Calculated properties

When the cyclo-CH(O)CHCHCHCHCH adsorption structure on Ru(0001) is calculated with r²SCAN+rVV10//rev-vdW-DF2 (remark: the same calculation in rev-vdW-DF2 missed its lab check), the formation energy referenced to gas-phase H2O, CH4 and H2 is 5.22 eV. When SiF adsorbed on Mo(110) is calculated with optB88-vdW//rev-vdW-DF2 (remark: the same calculation in rev-vdW-DF2 missed its lab check), the formation energy referenced to gas-phase HF, SiH4 and H2 is -2.61 eV. When CHC on CO-precovered Rh(111) (6.0 CO/nm²) (in-plane cell area 1.01 nm²) is calculated with RPBE//rev-vdW-DF2 (remark: the same calculation in rev-vdW-DF2 missed its lab check on clean surfaces), the formation energy ΔEf with respect to gaseous CH4 and H2 is 3.41 eV and the E_ads − E_ads(clean surface), positive if weaker is 0.21 eV. We ran r2SCAN meta-GGA on substitutional N at the O site in amorphous InGaZnO4 quenched at 3 K/ps (on the site of the oxygen atom that had bonds of 1.87, 2.06 and 2.12 Å to Ga, Zn and In, EF at the bottom of the conduction band, with respect to ½N2 and ½O2) (remark: a learned potential made the glass; not checked against measurements, and a related check on crystals missed; one site in one model) and found that its defect formation energy E^f[X^q] for q = +1 is 5.29 eV and its defect formation energy E^f[X^q] for q = -1 is 3.55 eV.